DFT results

With DFT (LDA), we obtain for a neutral Zn vacancy (site 3 of 6) in Zn6SSe5 (P3m1) (48-atom cell) a calculated gap between filled and empty levels of 0.000 eV.
With HSE06@PBE, we obtain for trigonal ordered Cd0.5Zn0.5S(11-20) (P3m1, No. 156) (5.9 Å slab) a calculated band gap of 3.27 eV.
With PW91, we obtain for trigonal SbTe(10-10) (P-3m1, No. 164) (8.7 Å slab) (remark: doubtful: it includes the strain energy of another functional's geometry) a surface energy of 0.45 J/m².
With PW91, we obtain for rhombohedral ordered YAl0.5Ga0.5O3 (R-3, No. 148) an energy of formation of -3.01 eV per atom.
With PET-OMat-S (machine-learned potential), we obtain for the (001) facet of monoclinic BaNi2As2 (barium nickel arsenide) (C2/m, No. 12) (3.9 Å slab) a surface energy of 0.55 J/m².
With DFT-PBEsol, we obtain for an isolated sheet of Ga6Te4SeS an ionization potential of 5.23 eV.
Calculations on tetragonal Na4MgTe2Cl2 (I4/mmm, No. 139) with DFT (LDA) (remark: doubtful) yield a mean electronic relative permittivity of 4.791 and a long-wavelength refractive index (mean over directions) of 2.189.
Calculations on CrRuCuIn (P4mm) with DFT-PBEsol (remark: not the ground state) yield a lattice constant a of 3.205 Å, a lattice constant c of 5.734 Å, a density of 9.346 g/cm³, a mean distance to the nearest neighbour of 2.564 Å and a shortest distance between two atoms of 2.485 Å.
With DFT-PBE, we obtain for a Zr(Hf) center in hexagonal HfWN2 (hafnium tungsten nitride) (P-6m2, No. 187) (11.1% Zr doping) a density of states within about 0.4 eV of the Fermi level of 0.180 states/eV per atom.
With DFT-PBEsol, we obtain for MgGaAlO4 (Imma) a lattice constant a of 5.781 Å, a lattice constant b of 5.859 Å and a lattice constant c of 8.256 Å.
Calculations on trigonal Al4N3P(11-20) (P3m1, No. 156) (4.9 Å slab) with DFT-r2SCAN yield an ionization potential of 5.23 eV.
With PBE0, we obtain for a V(Se)⁰ center in rhombohedral LuTlSe2 (lutetium thallium selenide) (R-3m, No. 166) (28-atom supercell) a calculated gap between filled and empty levels of 1.398 eV.